DFT results

Formula & Space group & Case & Method & Remark & Result \\
\hline
monoclinic Fr$_8$Hg$_2$As$_3$P & Pm, #6 & - & DFT (r2SCAN) & - & E$_f$ -0.49 eV atom⁻¹ \\
In3GaN4 & P-4m2 & Pb substituting for Ga, 1 in 8 & r2SCAN+rVV10 & doubtful & ΔE$_{sub}$ 2.74 eV \\
tetragonal Ti$_2$Al$_3$(100) slab & I4/mmm, #139 & film 5.6 angstroms in thickness & PET-OMAD-S (machine-learned potential) & - & E$_{surf}$ 1.60 J/m² \\
trigonal Ca$_3$Cu$_6$As$_3$Sb$_2$P & P31m, #157 & - & AM05 & doubtful: it includes the strain energy of another functional's geometry & E$_f$ -0.37 eV atom⁻¹ \\